Compound; Case; Theory; Remark; Mean static relative permittivity; Static k-value in the a direction; Static permittivity ε_b; Static relative permittivity along the c axis
Si-doped anatase TiO2 (2 Si replacing Ti per 8 f.u.); single SQS, relaxed to zero stress, space group C2/m, ideal anatase axes with a ≤ b, single domain at 0 K and constant strain; LDA; the same calculation in r2SCAN+rVV10 missed its lab check; 28.1; 30.5; 31.1; 22.6